Computed values

double perovskite ScCa₂SbO₆, Li(Ca) by HSE06 (remark: further charges may be stable) → (0/+) defect level above the top of the valence band 0.47 eV, donor ionization energy (0/+) 5.32 eV, acceptor ionization energy (−/0) 0.76 eV, (−/0) defect level below the bottom of the conduction band 5.02 eV
Sn₂Zn₃Ru₂ in Pnma, (101) surface plane, top layer Zn, then Ru by r2SCAN → work function φ 4.56 eV